CoNi4Si10 (R-3m) | DFT-LDA | electronic density of states near the Fermi level (within about 0.4 eV) 0.219 states/eV per atom
Hg1 In2 Mg2 Si1 (Pm, no. 6) | GGA-PBEsol | electronic density of states near the Fermi level (within about 0.4 eV) 0.362 states/eV per atom
ordered Ta0.5Nb0.5N (P3m1, no. 156) | GGA-PBEsol | electronic density of states near the Fermi level (within about 0.4 eV) 0.307 states/eV per atom
Co3 Fe4 Pd1 (P4/mmm, no. 123), P4/mmm order with 50% unlike pairs | DFT-LDA | electronic density of states near the Fermi level (within about 0.4 eV) 1.625 states/eV per atom | spin polarization P close to the Fermi level 20.03 % | maximum site-projected spin moment 1.660 Bohr magnetons | total energy with respect to the Im-3m-ordered phase -82.04 meV per atom